First-principles data

With rVV10, we obtain for tetragonal S2Sm (space group P4/nmm, no. 129) (remark: doubtful: differences from other cells or methods may come from unequal k-meshes, smearings or other settings) a degree of spin polarisation around EF of 90.13 %.
With optB88-vdW, we obtain for monoclinic FeNb2S5Te (space group Cm, no. 8) (remark: doubtful) a degree of spin polarisation around EF of -56.35 %.